GaSH [P-6m2] by SG4 => volume 11.6 Å³ per atom